1. Pb2SnSiO8 in Cmmm, orthorhombic: PBEsol ΔEf -1.46 eV atom⁻¹